Computed values

Crystal & Symmetry & Functional & Remark & ΔHf [eV atom⁻¹] \\
\hline
ordered Mg0.125Cd0.875O & P3m1, trigonal & SevenNet-0 (machine-learned potential) & - & -1.22 \\
CdSnS2 & R-3m & r²SCAN & doubtful: it includes the strain energy of another functional's geometry & -0.55 \\
Cu2ZnSiS4 & Pmn21 & GGA-PBEsol & - & -0.59 \\
Al3As2Sb & P3m1, trigonal & GGA-PBEsol & - & -0.29 \\
IrCu2 & I4/mmm & PET-OMat-S (machine-learned potential) & - & 0.14 \\
ordered SnS0.25SeTe0.75 & Pm, monoclinic & r²SCAN & doubtful: it includes the strain energy of another functional's geometry & -0.16 \\
ordered Al0.75Ga0.25N & P3m1, trigonal & PET-MAD-S 1.6 (machine-learned potential) & - & -1.40 \\
In2NSb & Pmn21, orthorhombic & PET-MAD-S 1.6 (machine-learned potential) & - & 0.04 \\